In the lab, Fe2C (phase not stated) shows a formation enthalpy of 20.6 kJ/mol, or 0.0712 eV/atom (298 K). Within PBEsol, Fe2C [Pnnm] (spins ferromagnetic) is found to have a ΔEf of -0.02 eV/atom.